Computed values

Task: estimate the optB88-vdW//r²SCAN+rVV10 result for trichloro(cyclopentadienyl)hafnium adsorbed on a full inhibitor layer of acetylacetone (enol) (bound by Hacac + OH* → C5H7O2* + H2O; 3.3 per nm²), less one molecule per cell, on amorphous HfO2 with 6.7 OH per nm² (1.19 nm² cell) (remark: not checked against measurements; one patch of a glass that a learned potential made).
Answer: adsorption energy of the intact molecule, negative when bound -0.68 eV